{"formula": "ordered PbS0.2Se0.8", "sg": "I4/mmm", "case": "biaxially strained by -2.25% in the (110) plane", "xc": "DFT-PBEsol", "energy relative to the unstrained cell [meV/atom]": 14.66, "mean in-plane stress, positive in tension [GPa]": -3.880}
{"formula": "LaYSc2O6", "sg": "Cm", "case": "biaxially strained by -1% in the (001) plane", "xc": "DFT (LDA)", "energy relative to the unstrained cell [meV/atom]": 1.078, "mean in-plane stress, positive in tension [GPa]": -1.275}